formula	space group	method	remark	result
Pt₃STe₅	R3	HSE06+D3(BJ)	-	density of states within about 0.4 eV of the Fermi level 0.281 states/eV per atom
CdFe₂Y₃	P4/mmm	TASK	-	net magnetic moment 0.62 μB/atom
Br₆GaRb₂Y	R3̄	hybrid DFT (HSE06)	doubtful	mean electron effective mass 0.76 m_e
Cd₂MgS₂Te	P3m1	hybrid DFT (HSE06)	-	calculated smallest direct gap 1.013 eV